Computed values

Calculations on Sc<sub>2</sub>AlN<sub>3</sub> in Immm (+1% (001) biaxial strain) with PBEsol yield a volume of 10.4 Å³/atom.

Calculations on Sb2Te3 in R-3m with vdW-DF-cx yield an energy of formation of -0.14 eV/atom. When it is measured, the formation enthalpy is -56.5 kJ/mol (rhombohedral, 298 K).

Calculations on HfSi<sub>2</sub>N<sub>4</sub> in Imma (constrained to the GeSi<sub>2</sub>N<sub>4</sub> lattice) with PBEsol yield a mean distance to the nearest neighbour of 1.790 Å and a mean distance from the Hf site to its 6 nearest neighbours of 2.043 Å.

With r2SCAN, we obtain for PbVGe<sub>2</sub> in P4/mmm (remark: doubtful: it includes the strain energy of another functional's geometry) an energy of formation of 0.49 eV/atom.